Computed values

Formula	Space group	System	Theory	Remark	Result
clean monoclinic HfO₂(001) slab	-	surface Hf atom (bonded to 5 O and H, and to C of the adsorbate; 0.8 Å below the adsorbate-free surface's top heavy atom) beside intact adsorbed GaEt3, coverage = 0.95/nm2	PBEsol ΔSCF on r²SCAN+rVV10 geometries	its lab check passed, but had no case like this; the surface is metastable, as it has a lower form; its calibration, in a metal, may not carry over; less sure for a transition metal in a compound	core-level Hf 4f7/2 binding energy (from the vacuum level of the adsorbate-free surface, calibrated to one measured line) 21.78 eV
non-crystalline SiO₂ carrying 4.1 OH per nm² of surface	-	adsorbed product of the step O-Si(OMe)3* + H2O → O-Si(OH)(OMe)2* + MeOH (earlier: Si(OMe)4 binds at O-H and loses OMe as MeOH), coverage = 0.69/nm2	r²SCAN on r²SCAN+rVV10 geometries	one small patch, and a learned potential made the glass; the surface is metastable, as it has a lower form; the product may have lower forms	shift of the vacuum level by the adsorbate (relative to the adsorbate-free surface) 0.12 eV
wurtzite GaN	P63mc	Ca on Ga's site next to P on N's site, charge 0, spin 1/2, about C3v symmetry, nucleus: Ga with 3 N at 1.91 to 1.95 Å and 1 P at 2.23 Å, 2.23 Å from the atom with the most spin, mean of 3 alike	r²SCAN on HSE06 geometries	-	quadrupole coupling eQVzz/h of ⁶⁹Ga 16.9 MHz; net spin on the atom (in its Voronoi cell) 0.003 electrons
tetragonal SrTiO3	I4/mcm	Mo on Ti's site, net spin 0 μB at charge +2 and 1 μB at charge +1	r²SCAN + one-dimensional multiphonon theory with HSE06 coupling	depends on the cell's size; may include a distortion of the host itself; depends on where the coupling is taken; such values missed their lab check badly, and real capture can be far faster	direct multiphonon capture cross-section at 300 K (hole capture at charge +1) 9.5e-21 cm²
NbAl₃	I4/mmm, No. 139	Al-site Si, energetically preferred site among the inequivalent ones	r2SCAN meta-GGA	-	Bader charge of Si -1.50 e; magnetic moment of Si 0 μB; relaxation volume -3.6 Å³; shortest Si-Al distance 2.70 Å; shortest Si-Nb distance 2.83 Å
wurtzite AlN (0001) slab model (space group P63mc, 6 cation layers, no substrate)	-	2×2 cell, with 1 × (F⁻ added on the positive face and H⁺ added on the negative face) per 33 Å² cell, faces named by its polarization as cut	r²SCAN+rVV10	not checked against measurements; the film left that phase as it relaxed, and what it became depends on the search; sensitive to the arrangement of H	vacuum level at the polarization's positive face minus that at its negative face 3.83 eV
aqueous cleavage of the Si-O bond of Si(OH)3-OC2H5 (a cluster model of deposited SiO2) by water (helped by H3PO4)	-	3 additional explicit H₂O, etchant at 1 mol L⁻¹, alternative pathway (associative) rather than the lowest found	ωB97M-V/SMD//B3LYP-D4	this method missed its lab check	Gibbs energy barrier at 25 °C (largest rise from the reactants or any minimum reached first) 74.6 kJ/mol
shorted capacitor of wurtzite Al0.67Sc0.33N (0001) on Al(111) and under Ru(0001)	-	8 cation planes thick, ordered alloy with zigzag chains of the rarer cation, fcc Al and hcp Ru strained to fit the film, abrupt single-domain model, polarized toward the top interface, at the interface that the polarization points toward	r²SCAN+rVV10	not checked against measurements; an electrode reconstructed	distance from the film's outermost cations to the electrode's first plane 2.53 Å; buckling of the electrode's first plane 0.19 Å; Bader charge of the nearer half of the electrode -4.39 e/nm²; mean Bader charge of the film's outermost N -2.20 e; greatest height of the film's N beyond its outermost cations -0.44 Å